Computed values

According to LC-ωPBE-D3(BJ)/SMD//B3LYP-D4, the aqueous cleavage of the Si-O bond of C8H24O4Si4 (SMILES C[Si]1(C)O[Si](C)(C)O[Si:1](C)(C)[O:2][Si](C)(C)O1, between its mapped atoms) by acid hydrolysis with H3O⁺ (3 additional explicit water molecules, 1 M etchant, associative mechanism) (remark: this method missed its lab check; probably too high, as the hydronium must stay beside the bond) has a Δ‡G at 25 °C (greatest increase from the reactants or any preceding local minimum) of 98.3 kJ/mol and a log10 of the reaction rate per bond in 1/s from the Eyring equation at 25 °C with 1 M etchant of -4.4.